{"formula": "orthorhombic VNi₂", "sg": "Cmcm", "xc": "SevenNet-0 (machine-learned potential)", "remark": "without LO-TO splitting", "ω_max(Γ) [1/cm]": 284}
{"formula": "TiTa2Nb3", "sg": "P4/mmm", "case": "+3% uniaxial strain along [110]", "xc": "DFT-PBEsol", "remark": "without LO-TO splitting", "ω_max(Γ) [1/cm]": 213}
{"formula": "monoclinic MgLi₂SnSSe₃", "sg": "Cm", "xc": "DFT (r2SCAN)", "remark": "without LO-TO splitting", "ω_max(Γ) [1/cm]": 364}
{"formula": "monoclinic Sn₂O₃", "sg": "C2/m", "case": "-2% biaxial strain in the (001) plane", "xc": "MACE-MPA-0+D3(BJ) (machine-learned potential)", "remark": "without LO-TO splitting", "ω_max(Γ) [1/cm]": 572}
{"formula": "rhombohedral KAlS₂", "sg": "R-3m", "xc": "DFT-PBEsol", "remark": "without LO-TO splitting", "ω_max(Γ) [1/cm]": 422}
{"formula": "Li2TlAlSe4", "sg": "I-4", "xc": "PET-OMAD-S (machine-learned potential)", "remark": "without LO-TO splitting", "ω_max(Γ) [1/cm]": 372}
{"formula": "In4AlN5", "sg": "R3m", "case": "-1.5% uniaxial strain along [1-100]", "xc": "DFT (r2SCAN)", "remark": "without LO-TO splitting", "ω_max(Γ) [1/cm]": 765}
{"formula": "cubic ZnIr₂Ga", "sg": "Fm-3m", "xc": "rev-vdW-DF2", "remark": "without LO-TO splitting", "ω_max(Γ) [1/cm]": 220}
{"formula": "tetragonal PtPd₂Cu", "sg": "P4/mmm", "xc": "DFT-PBEsol", "remark": "without LO-TO splitting", "ω_max(Γ) [1/cm]": 235}
{"formula": "rhombohedral Cd₂Pb₂ZnSe₅", "sg": "R3m", "case": "on the lattice of Cd2Hg2ZnSe5", "xc": "PET-MAD-S 1.6 (machine-learned potential)", "remark": "without LO-TO splitting", "ω_max(Γ) [1/cm]": 242}
{"formula": "tetragonal Sn₂CSi₅", "sg": "P-42m", "xc": "DFT-PBEsol", "remark": "without LO-TO splitting", "ω_max(Γ) [1/cm]": 559}
{"formula": "tetragonal CaCu₂SiO₄", "sg": "I-42m", "xc": "hybrid DFT (HSE06)", "remark": "doubtful: it relaxed to a cell whose proportions differ from the given one's by over 8%; without LO-TO splitting", "ω_max(Γ) [1/cm]": 883}